[r2SCAN ΔSCF on r2SCAN+rVV10 geometries] aminated monoclinic HfO2(001), with 3.8 bridging NH2 and 3.8 bridging OH per nm², F atom (bonded to B; accepting an H bond from N, accepting an H bond from O) of intact adsorbed BF3, coverage 0.95 per nm² (remark: not checked against measurements; the surface is metastable, as it has a lower form): F 1s binding energy shift relative to F bonded to B in gas-phase BF3 = -4.13 eV, F 1s CLS in the initial-state approximation, relative to F bonded to B in isolated BF3 molecules = -2.06 eV, screening contribution to the F 1s binding energy shift with respect to F bound to B in gaseous BF3 = -2.07 eV
[r2SCAN ΔSCF on r2SCAN+rVV10 geometries] GaN(10-10) (clean surface), F atom (bonded to N of the surface) of reacted SF6 (split into F3S (on N), F (on N) and 2 × F (on Ga)), adsorbate coverage of 1.01 per nm² (remark: not checked against measurements; other products may be lower; less sure, as electrons probably drifted into a level that the hole pulls down): F 1s binding energy shift relative to F bonded to S in gas-phase SF6 = -4.28 eV, screening contribution to the F 1s binding energy shift with respect to F bound to S in gaseous SF6 = -3.18 eV
[HSE06 ΔSCF on r2SCAN+rVV10 geometries] a-Al2O3 functionalized with OH at 7.2 groups/nm², F atom (in a molecule with no bond to the surface; bonded to C; F-C 1.35 Å; one of 2 alike) of intact adsorbed hexafluorobutadiene, adsorbate coverage of 0.90 per nm² (remark: not checked against measurements; one small patch, and a learned potential made the glass; the surface is metastable, as it has a lower form): ΔE_B(F 1s) relative to gas-phase C4F6, F bonded to C at 1.35 Å = -1.25 eV